compound	system	method	R(W-O) in the transition-state geometry, new bond [Å]	R(H-O) in the transition-state geometry, new bond [Å]	R(H-F) in the transition-state geometry, new bond [Å]	R(O-H) in the transition-state geometry, shorter of the two bonds broken [Å]	transition-state interatomic distance of the O–H bond broken in the reaction, larger of two values [Å]	d(W–F) at the TS (bond cleaved) [Å]
hydroxylated α-cristobalite SiO2(101) with 4.9 single silanols per nm²	reaction O-WF5* + H2O2 → O-WF4(OOH)* + HF (co-reactant's ligand exchange; following O-H* + WF6 → O-WF5* + HF; the grafted W is bonded to one O of the surface), 1.63 nm² cell	r2SCAN+rVV10	2.02	0.99	1.19	1.14	1.78	2.16